[PBEsol] Co₄VTi₃ (#123): formation enthalpy = -0.32 eV per atom
[vdW-DF3-opt2] Pt₂CaGeSi (100) surface (#129), slab thickness = 6.4 Å (remark: doubtful: it includes the strain energy of another functional's geometry): surface energy γ = 1.13 J/m^2